DFT results

the reaction AlCpCl* → Al(Cp)* + Cl* on Al/Ni-terminated NiAl(110) was studied in optB88-vdW//rev-vdW-DF2 (remark: the same calculation in rev-vdW-DF2 missed its lab check), where its activation energy from the adsorbed reactant equals 0.16 eV.

the reaction SiN* → N* + Si* on Mo(110) was studied in optB88-vdW//rev-vdW-DF2 (remark: the same calculation in rev-vdW-DF2 missed its lab check), where its activation energy from the adsorbed reactant equals 0.31 eV.

Within rev-vdW-DF2, the CH<sub>3</sub>C(O)<sub>2</sub>CHC(CH<sub>3</sub>)O* fragmentation step giving CH<sub>3</sub>C(CH)O* + CH<sub>3</sub>C(O)O* on an Ni(111) slab (remark: this method missed its lab check) is found to have an activation energy from the adsorbed reactant of 0.24 eV.

Al(CH<sub>3</sub>)F<sub>2</sub>* → Al(CH<sub>3</sub>)F* + F* on W(110) was studied in RPBE//rev-vdW-DF2, where its activation energy from the adsorbed reactant equals 0.57 eV and its saddle-point energy with respect to the gaseous reactant equals -0.55 eV.

the reaction BH2OC(CH3)(CHC(CH3)(O))* → acac* + BH2* on Rh(211) (acac: acetylacetonate) was studied in rev-vdW-DF2 (remark: this method missed its lab check), where its activation energy from the adsorbed reactant equals 0.86 eV and its saddle-point energy with respect to the gaseous reactant equals -1.73 eV.

Within rev-vdW-DF2, the reaction Ru(acac)(CO)2* → Ru(CO)2* + acac* on Ru/Si-terminated CsCl-type RuSi(110) (acac: acetylacetonate) (remark: this method missed its lab check; the saddle is mainly another motion than the bond's breaking) is found to have an activation energy from the adsorbed reactant of 1.45 eV.

Within RPBE//rev-vdW-DF2, the reaction CO* → C* + O* on Ir(111) precovered with 3.9 CH per nm² (lateral cell area: 1.03 nm²) is found to have an activation energy from the adsorbed reactant of 3.75 eV, a reverse activation energy relative to the separately adsorbed products of 1.71 eV, a saddle-point energy with respect to the gaseous reactant of 2.19 eV and an E<sub>TS</sub>(covered) − E<sub>TS</sub>(clean), both relative to the gas phase of 0.50 eV.

Within RPBE//rev-vdW-DF2, the dissociation of adsorbed SiH into adsorbed H and adsorbed Si on the Si-terminated Mo<sub>3</sub>Si(110) surface is found to have an activation energy from the adsorbed reactant of 0.37 eV.

CH<sub>3</sub>C(CH)CHC(C)CH<sub>2</sub>* → CH<sub>3</sub>C(C)CHC(C)CH<sub>2</sub>* + H* on Ru(10-15) was studied in r2SCAN+rVV10//rev-vdW-DF2 (remark: the same calculation in rev-vdW-DF2 missed its lab check), where its activation energy from the adsorbed reactant equals 0.63 eV.

the reaction Al(N(CH3)2)2(Cp)* → Al(N(CH3)2)(Cp)* + N(CH3)2* on Al-terminated Al3Ta(110) was studied in rev-vdW-DF2 (remark: this method missed its lab check), where its activation energy from the adsorbed reactant equals 0.59 eV and its saddle-point energy with respect to the gaseous reactant equals -2.49 eV.

the dissociation of adsorbed Al(CH<sub>3</sub>)F into adsorbed Al(CH<sub>3</sub>) and F on the Al/Rh-terminated RhAl(110) surface was studied in optB88-vdW//rev-vdW-DF2 (remark: the same calculation in rev-vdW-DF2 missed its lab check), where its activation energy from the adsorbed reactant equals 0.75 eV.

the dissociation of adsorbed CH<sub>3</sub>NC(CH<sub>3</sub>)NC into adsorbed CH<sub>2</sub>NC(CH<sub>3</sub>)NC and H on the Co/Si-terminated CoSi(100) surface was studied in r2SCAN+rVV10//rev-vdW-DF2 (remark: the same calculation in rev-vdW-DF2 missed its lab check; the slab's lower magnetic state isn't used), where its activation energy from the adsorbed reactant equals 0.62 eV.

the reaction SiH2Br* → SiHBr* + H* on Si-terminated TaSi2(10-12) was studied in rev-vdW-DF2 (remark: this method missed its lab check; further bonds break past the saddle), where its activation energy from the adsorbed reactant equals 0.05 eV.

Within rev-vdW-DF2, the reaction cyclo[C(CH2CH3)(SiCl3)CHCHCHCH]* → (EtCp)* + SiCl3* on Ni/Si-terminated NiSi(111) (remark: this method missed its lab check; a lower path, on which other bonds change too, may exist) is found to have an activation energy from the adsorbed reactant of 1.82 eV and a saddle-point energy with respect to the gaseous reactant of 0.04 eV.

cleavage of chlorine from surface-bound Al(CH<sub>3</sub>)<sub>2</sub>ClF, with Al(CH<sub>3</sub>)<sub>2</sub>F and Cl both staying adsorbed, on RuAl(100) terminated by aluminum was studied in optB88-vdW//rev-vdW-DF2 (remark: the same calculation in rev-vdW-DF2 missed its lab check), where its activation energy from the adsorbed reactant equals 0.17 eV.

Within r2SCAN+rVV10//rev-vdW-DF2, bond cleavage in MoO(NH<sub>2</sub>)Cl* yielding MoO(NH<sub>2</sub>)* and Cl* on the Mo/N-terminated (001) facet of β-phase Mo<sub>2</sub>N (remark: the same calculation in rev-vdW-DF2 missed its lab check) is found to have an activation energy from the adsorbed reactant of 0.06 eV.

Within r2SCAN+rVV10//rev-vdW-DF2, decomposition of adsorbed CH<sub>3</sub>C(CH<sub>3</sub>)CH<sub>3</sub> to adsorbed CH<sub>3</sub>CCH<sub>3</sub> and adsorbed CH<sub>3</sub> on N/Ti-terminated TiN(100) (remark: the same calculation in rev-vdW-DF2 missed its lab check) is found to have an activation energy from the adsorbed reactant of 2.15 eV.

Within r2SCAN+rVV10//rev-vdW-DF2, the bond-scission step SiH<sub>3</sub>N(C(CH<sub>3</sub>)(NCH(CH<sub>3</sub>)<sub>2</sub>))(CH(CH<sub>3</sub>)<sub>2</sub>)(ad) → H(ad) + SiH<sub>2</sub>N(C(CH<sub>3</sub>)(NCH(CH<sub>3</sub>)<sub>2</sub>))(CH(CH<sub>3</sub>)<sub>2</sub>)(ad) on the Si-terminated (111) facet of CoSi<sub>2</sub> (remark: the same calculation in rev-vdW-DF2 missed its lab check) is found to have an activation energy from the adsorbed reactant of 0.32 eV and a saddle-point energy with respect to the gaseous reactant of -0.80 eV.

Within RPBE//rev-vdW-DF2, the reaction SiHF* → SiH* + F* on Ni-terminated δ-Ni2Si(100) (axes b < a < c) is found to have an activation energy from the adsorbed reactant of 1.42 eV.

bond cleavage in CH<sub>2</sub>CH* yielding C<sub>2</sub>H<sub>2</sub>* + H* on ε-TaN(10-11) terminated by N atoms was studied in r2SCAN+rVV10//rev-vdW-DF2 (remark: the same calculation in rev-vdW-DF2 missed its lab check; the barrier may be too low, as DFT didn't follow the whole path), where its activation energy from the adsorbed reactant equals 0.44 eV.

Within RPBE//rev-vdW-DF2, the reaction Mo((CH3)3CN)* → Mo(CH3C(CH2)(CH3)N)* + H* on Si-terminated tetragonal MoSi2(112) (remark: the barrier may be too low, as DFT didn't follow the whole path) is found to have an activation energy from the adsorbed reactant of 1.16 eV.

CH<sub>2</sub>C(C)O(a) → CH<sub>2</sub>CO(a) + C(a) on the platinum (111) surface was studied in r2SCAN+rVV10//rev-vdW-DF2 (remark: the same calculation in rev-vdW-DF2 missed its lab check), where its activation energy from the adsorbed reactant equals 0.62 eV.

the dissociation of adsorbed AlF<sub>2</sub>I into adsorbed AlF<sub>2</sub> and I on the Al/Ir-terminated IrAl(110) surface was studied in optB88-vdW//rev-vdW-DF2 (remark: the same calculation in rev-vdW-DF2 missed its lab check; a pose with a barely broken bond is lower; DFT didn't follow the whole path), where its activation energy from the adsorbed reactant equals 0.05 eV.

Al–Br bond cleavage in Al(CH<sub>3</sub>CH(CH<sub>2</sub>)CH<sub>3</sub>)Br<sub>2</sub>* to give Al(CH<sub>3</sub>CH(CH<sub>2</sub>)CH<sub>3</sub>)Br* and Br* on the Al-terminated γ-TiAl(110) surface was studied in r2SCAN+rVV10//rev-vdW-DF2 (remark: the same calculation in rev-vdW-DF2 missed its lab check; the slab's lower magnetic state isn't used; the top lies below the separated reactants or products), where its activation energy from the adsorbed reactant equals 0.13 eV and its saddle-point energy with respect to the gaseous reactant equals -1.94 eV.